Crystal  Space group  Case  Method  Remark  Result
Al2CaNi3  P6/mmm  -  DFT-HSE06  doubtful  DOS within ~0.2 eV of EF 0.236 states/eV per atom
NbO  P4/nmm  -  DFT-r2SCAN  -  DOS within ~0.2 eV of EF 0.706 states/eV per atom; avg. Fermi velocity vF 3.359 10⁵ m/s
MgScCu4  F-43m  on the lattice of MgYCu4  r²SCAN+SOC  -  DOS within ~0.2 eV of EF 0.499 states/eV per atom
WC  Cmcm  on the lattice of WB  DFT-HSE06  -  DOS within ~0.2 eV of EF 0.312 states/eV per atom; avg. Fermi velocity vF 7.823 10⁵ m/s
CrV  Pm-3m  keeping the VMo lattice  DFT-PBEsol  -  DOS within ~0.2 eV of EF 1.224 states/eV per atom; avg. Fermi velocity vF 3.804 10⁵ m/s; highest spin moment of any atom 0.001 μ_B; spin polarization P close to the Fermi level -18.43 %
C4SiTi2V  P3m1  keeping the TaTi2SiC4 lattice  OFR2  -  DOS within ~0.2 eV of EF 0.341 states/eV per atom
Ba2SrZn  P4mm  -  DFT-PBEsol  -  DOS within ~0.2 eV of EF 1.255 states/eV per atom; avg. Fermi velocity vF 3.060 10⁵ m/s; G_Hill 10.19 GPa; Hill Young's modulus EH 24.54 GPa; elastic constant C11 34.12 GPa; elastic constant C12 4.01 GPa
MoAlSi  Fdd2  -  HSE12s+SOC  -  DOS within ~0.2 eV of EF 0.422 states/eV per atom
B2CLaNi2  I4/mmm  -  DFT (LDA)  -  DOS within ~0.2 eV of EF 0.354 states/eV per atom
BCuNb  P-62m  -  DFT (LDA)  -  DOS within ~0.2 eV of EF 0.469 states/eV per atom
GeMgPdPt  Pmmm  -  DFT (LDA)  -  DOS within ~0.2 eV of EF 0.458 states/eV per atom; avg. Fermi velocity vF 6.114 10⁵ m/s
Pt2Ga2Al  P-3m1  on the lattice of Ni2Ga2Al  DFT-PBEsol  -  DOS within ~0.2 eV of EF 0.157 states/eV per atom; isotropically averaged Drude plasma energy 6.125 eV; in-plane Drude plasma frequency 6.491 eV; ωp ∥ c 5.317 eV; direction-averaged ρλ 14.68 10⁻¹⁶ Ω m²; basal-plane resistivity scaling figure of merit (ρ0λ) 13.02 10⁻¹⁶ Ω m²
CGe2Sn3  I-4m2  -  HSE12s  -  DOS within ~0.2 eV of EF 0.053 states/eV per atom
Fe3VZr2  R-3m  -  r²SCAN+rVV10  doubtful  DOS within ~0.2 eV of EF 0.747 states/eV per atom; spin polarization P close to the Fermi level 25.18 %; highest spin moment of any atom 2.399 μ_B
Au3Cu  Pm-3m  -1% biaxial strain in the (110) plane  SCAN  doubtful: the k-mesh, or the interpolation on it, may be too coarse  DOS within ~0.2 eV of EF 0.307 states/eV per atom; avg. Fermi velocity vF 8.581 10⁵ m/s
Ag2Sc3Zn  P4/mmm  keeping the Sc3Cu2Zn lattice  PBEsol+SOC  -  DOS within ~0.2 eV of EF 0.822 states/eV per atom
CoFe2  Cmmm  -  DFT-PBEsol  -  DOS within ~0.2 eV of EF 0.459 states/eV per atom; spin polarization P close to the Fermi level -13.14 %; highest spin moment of any atom 2.694 μ_B
NbPtRu2  P4/mmm  [100]–[001] shear strain: +2.25%  MS-PBEl  -  DOS within ~0.2 eV of EF 0.680 states/eV per atom; avg. Fermi velocity vF 4.837 10⁵ m/s; E_strain 5.380 meV per atom; stress in shear 5.256 GPa
NiPt2Si6  P-3m1  -  DFT (LDA)  -  DOS within ~0.2 eV of EF 0.292 states/eV per atom
ordered VMo0.75W0.25  Fmmm  -  OFR2  -  DOS within ~0.2 eV of EF 0.940 states/eV per atom
Ba2O6TaTi  Fm-3m  -  r²SCAN+rVV10  -  DOS within ~0.2 eV of EF 0.229 states/eV per atom
Cu4Mo  I4/m  -  DFT-HSE06  -  DOS within ~0.2 eV of EF 0.518 states/eV per atom
Al2Zr5  C2/m  P = 6 GPa  r²SCAN+rVV10  -  DOS within ~0.2 eV of EF 0.822 states/eV per atom
Al2Fe3Sn  P4/mmm  -  DFT-HSE06  -  DOS within ~0.2 eV of EF 0.269 states/eV per atom; spin polarization P close to the Fermi level 15.61 %; highest spin moment of any atom 2.893 μ_B